Simulation summary

Calculations on the reaction O-H* + Y(MeCp)3 → O-Y(MeCp)2* + MeCpH (Y(MeCp)3 = tris(methylcyclopentadienyl)yttrium) at a full inhibitor layer of butanethiol (bound by BuSH + OH* → C4H9S* + H2O; 3.3 per nm²), less one molecule per cell, on a-HfO2 (6.7 OH/nm²) (1.19 nm² surface unit cell) with HSE06-D3(BJ)//r2SCAN+rVV10 (remark: not checked against measurements; one patch of a glass that a learned potential made) yield a final-state energy with products adsorbed, relative to reactants at infinite separation of -1.24 eV.